First-principles data

crystal, symmetry, case, theory, result
GeSc2SeTe3, Imm2, -1.2% biaxial strain in the (001) plane, SevenNet-l3i5 (machine-learned potential), atomic volume 27.3 Å^3/atom
Lu2In2AlGaN6, Pm, -, DFT (PBE), conduction-band effective mass 0.16 m_e